Computed values

| formula | system | theory | remark | result |
|---|---|---|---|---|
| one aluminum atom incorporated on the silicon sublattice of NiSi at 4.9 Å below the Ni/Si-terminated (111) face | b < a < c setting | rev-vdW-DF2 | this method missed its lab check on pure metals | reaction energy ΔE for host + Al(s) → Al-substituted host + Si(s) -0.10 eV |
| N substituting for one Mo atom at a depth of 1.7 Å in Si-terminated hexagonal MoSi2(10-11) | N displaced from the lattice site after relaxation | BEEF-vdW on rescaled rev-vdW-DF2 geometries | the same calculation in rev-vdW-DF2 missed its lab check on pure metals; metastable, as a structure with a displaced host atom lies lower | E_form(N_Mo) with respect to NH3(g) − 3/2 H2(g) and solid Mo 2.75 eV; E_segr from a like site at 4.6 Å depth to this site (negative if exothermic) -1.93 eV |